{"formula": "pristine (0001) facet of β-phase Si3N4", "case": "O atom (in CHO; bonded to C, and to Si of the surface) of reacted HCOOH (split into OH (on Si) and CHO (on N and Si)), adsorbed at an areal density of 0.67/nm²", "xc": "r2SCAN on r2SCAN+rVV10 geometries", "remark": "the surface is metastable, as it has a lower form; other products may be lower; less sure, as electrons probably drifted into a level that the hole pulls down", "Bader charge of O with the core hole (hole charge included) [e]": -0.78, "adsorbate's uptake of Bader electrons in response to core ionisation (overstates the charge transfer)": 0.48}
{"formula": "monoclinic ZrO2", "sg": "P21/c", "case": "Hf on Zr's site next to a vacancy of O, charge +2, on the O site with 3 Zr at 2.05 to 2.16 Å", "xc": "DFT (r2SCAN)", "Bader charge of one O atom 1.8 Å from the defect center [e]": -1.38, "Bader charge of one O atom 2.0 Å from the defect center [e]": -1.32, "Bader charge of one O atom 2.1 Å from the defect center [e]": -1.31, "Bader charge of one O atom 2.5 Å from the defect center [e]": -1.36, "Bader charge of one O atom 2.7 Å from the defect center [e]": -1.35, "Bader charge of one Zr atom 2.9 Å from the defect center [e]": 2.63}
{"formula": "OH-terminated amorphous HfO2 (6.7 OH nm⁻²)", "case": "surface O atom (bonded to H and Hf, and to Ta of the adsorbate; donating an H bond to O; 1.5 Å below the adsorbate-free surface's top heavy atom) beside intact adsorbed TaF5, adsorbed at an areal density of 0.84/nm²", "xc": "r2SCAN on r2SCAN+rVV10 geometries", "remark": "one small patch, and a learned potential made the glass", "ground-state Bader charge of O [e]": -1.32, "Bader charge of O with the core hole (hole charge included) [e]": -0.81}
{"formula": "(101) face of alpha-cristobalite SiO2 carrying 4.9 hydroxyls per square nanometre as single silanols", "case": "O atom (in C2H6O3P; bonded to C and P; one of 2 alike) of the adsorbed product of the step O-H* + PO(OMe)3 → O-PO(OMe)2* + MeOH, adsorbed at an areal density of 0.61/nm²", "xc": "r2SCAN on r2SCAN+rVV10 geometries", "remark": "the product may have lower forms", "ground-state Bader charge of O [e]": -1.34, "Bader charge of O with the core hole (hole charge included) [e]": -0.75, "adsorbate's uptake of Bader electrons in response to core ionisation (overstates the charge transfer)": 0.11, "initial-state ΔBE(O 1s) range across like atoms (max − min) [eV]": 0.08}